First-principles data

| Formula | Symmetry | Case | Functional | Remark | Result |
|---|---|---|---|---|---|
| tetragonal Ni2Al5 | I4/mmm | -1.2% strain applied along the [110] axis | DFT-PBEsol | - | density of states within about 0.2 eV of the Fermi level 0.326 states/eV per atom |
| rock-salt ScBi | Fm-3m | +0.5% uniaxial strain along [111] | DFT-PBE | - | density of states within about 0.2 eV of the Fermi level 0.196 states/eV per atom; mean Fermi velocity 6.434 10⁵ m/s; energy relative to the unstrained cell 0.125 meV/atom; uniaxial stress, positive in tension 0.283 GPa |
| trigonal Sn2Pb5Si | P3m1 | - | DFT-r2SCAN | - | density of states within about 0.2 eV of the Fermi level 0.249 states/eV per atom |
| hexagonal WHfS4 | P-6m2 | - | DFT-PBE | doubtful | density of states within about 0.2 eV of the Fermi level 0.143 states/eV per atom |
| rhombohedral Ti5C2N3 | R-3m | -3% (0001) biaxial strain, out-of-plane dimension fixed | MS2 | - | density of states within about 0.2 eV of the Fermi level 0.292 states/eV per atom; energy relative to the unstrained cell 42.51 meV/atom; mean in-plane stress, positive in tension -23.87 GPa |
| orthorhombic AlP2N3 | Fmm2 | - | r²SCAN+rVV10 | - | density of states within about 0.2 eV of the Fermi level 0.142 states/eV per atom |
| half-Heusler LuAuSn | - | - | DFT-PBE | - | density of states within about 0.2 eV of the Fermi level 0.081 states/eV per atom |
| orthorhombic Fe3Ni5 | Pmm2 | +1% (001) biaxial strain, out-of-plane dimension fixed | DFT-PBE | - | density of states within about 0.2 eV of the Fermi level 1.022 states/eV per atom; spin polarisation near the Fermi level -66.09 %; largest spin moment on one atom 2.703 μB; energy relative to the unstrained cell 2.799 meV/atom; mean in-plane stress, positive in tension 4.080 GPa |
| Ru3Co2Ga5 | R-3m | -1.5% biaxial strain in the (0001) plane | DFT (LDA) | doubtful | density of states within about 0.2 eV of the Fermi level 0.549 states/eV per atom |
| monoclinic InGaSe2Te | Cm | - | optB88-vdW | - | density of states within about 0.2 eV of the Fermi level 0.206 states/eV per atom |
| orthorhombic TaNb4 | Fmmm | - | vdW-DF-cx | - | density of states within about 0.2 eV of the Fermi level 1.488 states/eV per atom |
| Pb2HfNbO6 | P4/mmm | -1% uniaxial strain along [100] | DFT (LDA) | - | density of states within about 0.2 eV of the Fermi level 0.348 states/eV per atom; energy relative to the unstrained cell 1.463 meV/atom; uniaxial stress, positive in tension -3.476 GPa |
| hexagonal ScCo4Si | P-6m2 | (0001) in-plane biaxial strain of +1.2% | DFT-PBE | - | density of states within about 0.2 eV of the Fermi level 1.136 states/eV per atom; spin polarisation near the Fermi level -61.32 %; largest spin moment on one atom 1.480 μB; energy relative to the unstrained cell 2.485 meV/atom; mean in-plane stress, positive in tension 2.994 GPa |
| tetragonal dimolybdenum nitride | - | (001) in-plane biaxial strain of +3% | DFT-PBE | - | density of states within about 0.2 eV of the Fermi level 0.682 states/eV per atom; energy relative to the unstrained cell 30.02 meV/atom; mean in-plane stress, positive in tension 13.04 GPa |
| cubic Hf6GaPb | Pm-3 | - | DFT-PBE | - | density of states within about 0.2 eV of the Fermi level 1.044 states/eV per atom |
| rhombohedral PtAgCu3 | R3m | +3.6% (11-20) biaxial strain, out-of-plane dimension fixed | LDA (VWN) | - | density of states within about 0.2 eV of the Fermi level 0.354 states/eV per atom |
| rhombohedral PtRu3 | R-3m | -4.5% [1-100] uniaxial strain, lateral dimensions fixed | DFT-PBEsol | - | density of states within about 0.2 eV of the Fermi level 0.963 states/eV per atom; mean Fermi velocity 5.334 10⁵ m/s; energy relative to the unstrained cell 62.47 meV/atom; uniaxial stress, positive in tension -34.21 GPa |
| Nb | Im-3m | - | DFT-r2SCAN | - | density of states within about 0.2 eV of the Fermi level 1.389 states/eV per atom; mean Fermi velocity 6.081 10⁵ m/s |
| orthorhombic HgZn2Se3 | Immm | - | vdW-DF-cx | - | density of states within about 0.2 eV of the Fermi level 0.382 states/eV per atom |
| LaY | R-3m | - | DFT-PBE | doubtful | density of states within about 0.2 eV of the Fermi level 1.292 states/eV per atom |
| tetragonal Ba2HfRuO6 | P4/mmm | (001) in-plane biaxial strain of -0.8% | DFT-PBEsol | not the ground state | density of states within about 0.2 eV of the Fermi level 0.377 states/eV per atom; spin polarisation near the Fermi level 12.02 %; largest spin moment on one atom 0.891 μB |
| tetragonal TaVSe5 | I4mm | keeping the TaNbSe5 lattice | DFT-PBEsol | - | density of states within about 0.2 eV of the Fermi level 0.604 states/eV per atom; spin polarisation near the Fermi level 37.18 %; largest spin moment on one atom 0.897 μB |
| cubic ThLa | Pm-3m | - | LDA+SOC | - | density of states within about 0.2 eV of the Fermi level 2.113 states/eV per atom; mean Fermi velocity 3.246 10⁵ m/s |
| rhombohedral GeSi3C4 | R3m | - | DFT-PBEsol | doubtful: the k-mesh, or the interpolation on it, may be too coarse | density of states within about 0.2 eV of the Fermi level 0.097 states/eV per atom |